step from cyclo[C(CHCH$_{2}$)CHCHCHCH]* and O* (initial state) to cyclo[C(CHCH)CHCHCHCH]* and OH* (final state) on the Ir(111) facet
functional: rev-vdW-DF2
C-H distance in the transition state (breaking bond): 1.45 Å
H-O distance in the transition state (forming bond): 1.19 Å
magnitude of the transition state's imaginary frequency (rigid slab): 1449 cm-1
net Bader charge on the adsorbate in the transition state: -0.84 e
zero-point correction to the forward barrier: -0.18 eV

the reaction CHNH2* → CNH2* + H* on Ru(10-15)
functional: rev-vdW-DF2
C-H distance in the transition state (breaking bond): 1.45 Å
magnitude of the transition state's imaginary frequency (rigid slab): 605 cm-1
net Bader charge on the adsorbate in the transition state: -0.50 e
zero-point correction to the forward barrier: -0.16 eV

dissociation of adsorbed CH$_{3}$OH into adsorbed CH$_{2}$OH and H on Rh(211)
functional: rev-vdW-DF2
C-H distance in the transition state (breaking bond): 1.45 Å
magnitude of the transition state's imaginary frequency (rigid slab): 803 cm-1
net Bader charge on the adsorbate in the transition state: 0.02 e
zero-point correction to the forward barrier: -0.16 eV

reaction Sc(MeCp)2* → Sc(cyclo[C(CH2)CHCHCHCH])(MeCp)* + H* on Al/Sc-terminated Al3Sc(111)
functional: rev-vdW-DF2
C-H distance in the transition state (breaking bond): 1.77 Å
magnitude of the transition state's imaginary frequency (rigid slab): 896 cm-1
net Bader charge on the adsorbate in the transition state: -0.55 e
zero-point correction to the forward barrier: -0.20 eV

the reaction CH3C(CH2)CH2* → tmm* + H* on Al-terminated θ-CuAl2(001), tmm: trimethylenemethane
functional: rev-vdW-DF2
C-H distance in the transition state (breaking bond): 1.80 Å
magnitude of the transition state's imaginary frequency (rigid slab): 382 cm-1
net Bader charge on the adsorbate in the transition state: -1.67 e
zero-point correction to the forward barrier: -0.14 eV

CH$_{3}$C(C)O* + O* → CH$_{2}$C(C)O* + OH* step on the (110) surface of Mo
functional: rev-vdW-DF2
C-H distance in the transition state (breaking bond): 1.59 Å
H-O distance in the transition state (forming bond): 1.12 Å
magnitude of the transition state's imaginary frequency (rigid slab): 898 cm-1
net Bader charge on the adsorbate in the transition state: -2.26 e
zero-point correction to the forward barrier: -0.13 eV

dissociation of adsorbed CH$_{3}$C(C)OH into adsorbed CH$_{2}$C(C)OH and H on Cu(111)
functional: rev-vdW-DF2
C-H distance in the transition state (breaking bond): 1.85 Å
magnitude of the transition state's imaginary frequency (rigid slab): 851 cm-1
net Bader charge on the adsorbate in the transition state: -0.65 e
zero-point correction to the forward barrier: -0.21 eV

CH$_{3}$O(ads) → HCHO(ads) + H(ads) on Si-terminated TaSi$_{2}$(10$\bar{1}$2)
functional: rev-vdW-DF2
C-H distance in the transition state (breaking bond): 1.54 Å
magnitude of the transition state's imaginary frequency (rigid slab): 916 cm-1
net Bader charge on the adsorbate in the transition state: -1.21 e
zero-point correction to the forward barrier: -0.17 eV

CH$_{3}$O(ads) → HCHO(ads) + H(ads) on Al-terminated RuAl(100)
functional: rev-vdW-DF2
remark: a structure isn't fully relaxed
C-H distance in the transition state (breaking bond): 3.03 Å
magnitude of the transition state's imaginary frequency (rigid slab): 114 cm-1
net Bader charge on the adsorbate in the transition state: -1.35 e
zero-point correction to the forward barrier: -0.19 eV

CH$_{3}$CHC(O)CHCHCHCH* + O* → CH$_{2}$CHC(O)CHCHCHCH* + OH* step on the (111) surface of Ni
functional: rev-vdW-DF2
C-H distance in the transition state (breaking bond): 1.44 Å
H-O distance in the transition state (forming bond): 1.16 Å
magnitude of the transition state's imaginary frequency (rigid slab): 1142 cm-1
net Bader charge on the adsorbate in the transition state: -1.60 e
zero-point correction to the forward barrier: -0.16 eV

the reaction cyclo[CH2CH2CHCHCH]* → CpH* + H* on Ru/Si-terminated CsCl-type RuSi(110)
functional: rev-vdW-DF2
C-H distance in the transition state (breaking bond): 1.67 Å
magnitude of the transition state's imaginary frequency (rigid slab): 414 cm-1
net Bader charge on the adsorbate in the transition state: -0.08 e
zero-point correction to the forward barrier: -0.17 eV

the reaction CHCCHCO* → CCCHCO* + H* on Co(0001)
functional: rev-vdW-DF2
C-H distance in the transition state (breaking bond): 1.68 Å
magnitude of the transition state's imaginary frequency (rigid slab): 843 cm-1
net Bader charge on the adsorbate in the transition state: -1.29 e
zero-point correction to the forward barrier: -0.15 eV